With r2SCAN meta-GGA, we obtain for Ar migration by the interstitial mechanism in AuAl2 in Fm-3m (on the way Ar takes a site of Al and pushes that atom out, at the highest saddle for diffusion in three dimensions, Ar next to 2 Au and 4 Al, host Al displaced off the lattice sites) a Bader charge of Ar of -0.09 e and a Bader volume of Ar of 19.5 Å³.

With r2SCAN meta-GGA, we obtain for an Ar interstitial in tungsten in Im-3m, No. 229 (energetically preferred site, Ar with 4 neighboring W) a Bader charge of Ar of -0.61 e and a Bader volume of Ar of 11.5 Å³.